DFT results

Formula	Symmetry	System	Theory	Remark	Result
Mg2Hf2Pt3	R-3m	(10-11) surface, 11.7 Å film	r2SCAN+D3(BJ)-ATM	-	near-Fermi-level density of states (DOS, window half-width ≈ 0.2 eV) 0.403 states/eV per atom
ordered W$_{0.5}$Mo$_{0.5}$Ru$_3$	P-3m1	(10-11) slab, film 8.3 angstroms in thickness	PBEsol	-	near-Fermi-level density of states (DOS, window half-width ≈ 0.2 eV) 1.103 states/eV per atom
EuZn$_2$Sn$_2$	P4/nmm	-	PBEsol+SOC	-	near-Fermi-level density of states (DOS, window half-width ≈ 0.2 eV) 0.544 states/eV per atom; largest local spin magnetic moment μ$_{spin}$ 6.559 μB; magnitude of the largest atomic orbital magnetic moment 0.223 μB
Ba2AuSb	-	(110) film, about 12 Å thick (on the ordered crystal's own axes), with As for the outermost Sb	HSE06	-	computed minimum direct band gap 1.016 eV
In2AlAs2Sb	I-4m2	(100) surface, 10.8 Å film	PBEsol+D3(BJ)	doubtful: it includes the strain energy of another functional's geometry	surface energy 0.8 J/m^2
NiV$_2$F$_{12}$	P-1	-	r2SCAN	doubtful: it includes the strain energy of another functional's geometry	formation enthalpy -2.8 eV atom⁻¹
RbLuO$_2$	P6$_3$/mmc	(11-20) slab, film 8.5 angstroms in thickness	HSE06	-	electron affinity 0.8 eV
Zr$_3$CoSi$_2$	Pnma	(001) slab, film 10.3 angstroms in thickness	r2SCAN	-	near-Fermi-level density of states (DOS, window half-width ≈ 0.2 eV) 0.770 states/eV per atom
MoRuCoSi$_3$	R3m	Mo-site Mn (4-fold site), substituted fraction x = 1/6	r2SCAN	-	lattice constant a 3.872 Å; cell length c 39.57 Å; mean distance between the dopant and its 4 nearest neighbours 2.300 Å; relative change in volume per atom -1.428 %
Ti$_4$AlC$_2$S	P-6m2	neutral Al vacancy, 32 atoms per supercell	OFR2	-	near-Fermi-level density of states (DOS, window half-width ≈ 0.4 eV) 0.444 states/eV per atom
Sr3Ir2Ga4	C2/m	-	HISS	-	near-Fermi-level density of states (DOS, window half-width ≈ 0.4 eV) 0.460 states/eV per atom
Mg$_3$HfTi$_2$N$_6$	C2/m	(010) slab, film 9.2 angstroms in thickness	HSE06	-	computed minimum direct band gap 2.283 eV
Li2TeCl6	P-31m	-	MGGAC	-	computed widest DOS gap near the Fermi level E$_F$ 3.198 eV; computed energy gap between occupied and unoccupied states 3.198 eV
germanium disulphide	Pc	Ge-site Mo (site 5 of 6), substituted fraction x = 1/12	PBEsol	-	relative change in volume per atom -7.189 %
Fe$_4$Pt$_2$Pd$_2$GaSi$_2$Ge	I4mm	-	SCAN+rVV10	doubtful: it includes the strain energy of another functional's geometry	energy relative to the composition-weighted average of Fe$_2$PtPdSiGe and Fe$_2$PtPdGaSi in their P4mm forms 0.775 meV atom⁻¹
YAg$_8$	I4/mmm	-	HISS	-	computed band-gap energy 0.0 eV
FePd3Cu	Cmcm	(001) surface, 7.7 Å film	r2SCAN+rVV10	-	near-Fermi-level density of states (DOS, window half-width ≈ 0.2 eV) 0.597 states/eV per atom; spin polarization near E$_F$ -56.38 %; largest local spin magnetic moment μ$_{spin}$ 3.604 μB
Y$_5$Bi$_4$Te	I4/m	(100) slab, film 9.8 angstroms in thickness	PET-OMat-S (machine-learned potential)	-	surface energy 0.6 J/m^2
Y3PtAl3Si2	P-62m	(10-10) surface, 5.9 Å film	PBEsol	-	E$_{vac}$ − E$_F$ 3.2 eV
MgAl$_2$GeN$_4$	I-42m	-	r2SCAN	doubtful	hole conductivity effective mass (directional harmonic mean) 0.744 m_0
Ba$_2$Sr$_2$Pd	P4/mmm	neutral Sr vacancy (10-fold site), 30-atom supercell, referenced to the pure elements	PBEsol	-	E$_{form}$ 1.4 eV
CoAs$_2$O$_6$	P-31m	(10-11) slab, film 9.1 angstroms in thickness	EV93	not the ground state	magnetic moment per atom 0.3 μB/atom
Ba4GeTeI2	P2/m	-	HSEsol	-	computed band-gap energy 0.4 eV
Sc$_2$Mn$_3$Cd$_4$	Fmmm	-	r2SCAN	-	computed band-gap energy 0.0 eV
Ti$_2$PdAl$_8$	P4/mmm	neutral Ti-on-Pd antisite, 44-atom supercell, referenced to the pure elements	HSE06	doubtful: it includes the strain energy of another functional's geometry	E$_{form}$ 3.1 eV
Cs$_2$N$_3$Br	P4/mbm	-	HSE06	doubtful	hole conductivity effective mass (directional harmonic mean) 4.028 m_0
Mg$_3$RuO$_6$	R-3	Ru-site Fe (site 2 of 2), substituted fraction x = 1/4	PBEsol	-	near-Fermi-level density of states (DOS, window half-width ≈ 0.4 eV) 0.330 states/eV per atom; spin polarization near E$_F$ 53.64 %; total magnetization of the cell 8 μB; largest local spin magnetic moment μ$_{spin}$ 2.350 μB
Mg3Y2LuIr2Au	Amm2	-	r2SCAN-L	doubtful: it includes the strain energy of another functional's geometry	energy relative to the composition-weighted average of Mg$_3$Y$_3$Ir$_2$Au and Mg$_3$Lu$_3$Ir$_2$Au in their P-62m forms 0.290 meV atom⁻¹
Pd4S	P-421c	-	SevenNet-l3i5 (machine-learned potential)	-	Hill shear modulus 32.53 GPa; Hill-averaged Young's modulus 90.72 GPa; elastic tensor component C$_{11}$ 204.7 GPa; elastic tensor component C$_{12}$ 110.5 GPa; elastic tensor component C$_{13}$ 122.1 GPa; elastic tensor component C$_{33}$ 173.3 GPa
NaAgMnTe2	P3m1	S substituting for Te (next to 1 Ag and 3 Mn), 1 in 12	HSE06	not the ground state	computed widest DOS gap near the Fermi level E$_F$ 1.215 eV; computed energy gap between occupied and unoccupied states 1.215 eV; total magnetization of the cell 30 μB; largest local spin magnetic moment μ$_{spin}$ 4.643 μB
PtAgCu$_5$Al	R3m	(11-20) slab, film 4.2 angstroms in thickness	PBEsol	doubtful	near-Fermi-level density of states (DOS, window half-width ≈ 0.2 eV) 0.436 states/eV per atom
Y$_3$Pt$_2$PdIn$_2$Sn	Amm2	-	PET-OMat-S (machine-learned potential)	-	formation enthalpy -1.0 eV atom⁻¹